Computed values

We ran DFT-HSE06 on B2 Mn1 O6 Sr2 (space group C2/m) and found that its calculated band-gap energy is 4.81 eV.
We ran DFT-r2SCAN on Ag1 O6 Ti1 W1 (space group C2/c) and found that its calculated band-gap energy is 0.47 eV.
We ran DFT-r2SCAN on Ag3 Ba6 Ir1 (space group P21/c) and found that its calculated band-gap energy is 0.00 eV.
When NaBaAsO4 (space group P3m1) is calculated with DFT-HSE06, the calculated band-gap energy is 5.59 eV.
We ran DFT-r2SCAN on Gd1 Ge2 Pt2 (space group P4/nmm) and found that its calculated band-gap energy is 0.00 eV.
When Ce2 K1 S4 (space group Fd-3m) is calculated with DFT-HSE06, the calculated band-gap energy is 1.11 eV.
We ran DFT-HSE06 on Cs2MgU2Se6 (space group C2/m) and found that its calculated band-gap energy is 2.06 eV.
We ran r2SCAN+rVV10 on At1 Cl1 Sn1 (space group Pnma) and found that its calculated band-gap energy is 2.28 eV.
We ran DFT-HSE06 on LuTiO3 (space group Pnma) and found that its calculated band-gap energy is 2.26 eV.
We ran DFT-HSE06 on C7H5N5 (space group P21/m) and found that its calculated band-gap energy is 4.33 eV.
When Ba2CdF6 (space group Immm) is calculated with DFT-HSE06, the calculated band-gap energy is 6.83 eV.
We ran DFT-HSE06 on As1 C1 Mn1 Na1 O7 (space group P21) and found that its calculated band-gap energy is 3.54 eV.
We ran DFT-HSE06 on Ag1 Au2 Fr1 S2 (space group C2/m) and found that its calculated band-gap energy is 2.34 eV.
We ran DFT-HSE06 on Al1 O6 Ru2 (space group P321) and found that its calculated band-gap energy is 0.64 eV.
We ran DFT-HSE06 on Br2 Cl4 Cs2 Tc1 (space group C2/m) and found that its calculated band-gap energy is 3.13 eV.
When Ba(PF6)Cl (space group R3m) is calculated with DFT-HSE06, the calculated band-gap energy is 7.03 eV.
We ran DFT-r2SCAN on Al2 La1 Si1 Zn1 (space group I4mm) and found that its calculated band-gap energy is 0.00 eV.
When C16H12Cl2N2S3 (space group C2/c) is calculated with DFT-HSE06, the calculated band-gap energy is 3.76 eV.
We ran DFT-HSE06 on Cu1 Dy1 Sn1 (space group P63mc) (remark: 4f levels left out) and found that its calculated band-gap energy is 0.00 eV.
When Be4TeO7 (space group F-43m) is calculated with DFT-HSE06, the calculated band-gap energy is 3.53 eV.
We ran r2SCAN+U on Li5PuO6 (space group C2/m) and found that its calculated band-gap energy is 2.06 eV.
We ran DFT-HSE06 on Ge1 Mo1 O2 (space group P2/c) and found that its calculated band-gap energy is 0.00 eV.
We ran DFT-HSE06 on ordered Rb0.5K0.5NaTe (space group P4mm) and found that its calculated band-gap energy is 2.83 eV.
When Au1 Fr3 Se2 (space group R-3c) is calculated with r2SCAN+rVV10, the calculated band-gap energy is 1.81 eV.